DFT results

DFT (r2SCAN) gives lithium tantalum oxide (Li$_{2}$TaO$_{3}$) [Fddd, orthorhombic] a root-mean-square displacement of Li along one axis at 298 K of 0.145 Å, a root-mean-square displacement of Ta along one axis at 298 K of 0.058 Å and a root-mean-square displacement of O along one axis at 298 K of 0.078 Å.

r²SCAN+U predicts that nickelaustinite CaNiAsO$_{5}$H has a root-mean-square displacement of Ca along one axis at 298 K of 0.087 Å, a root-mean-square displacement of Ni along one axis at 298 K of 0.073 Å, a root-mean-square displacement of H along one axis at 298 K of 0.139 Å, a root-mean-square displacement of As along one axis at 298 K of 0.066 Å and a root-mean-square displacement of O along one axis at 298 K of 0.088 Å.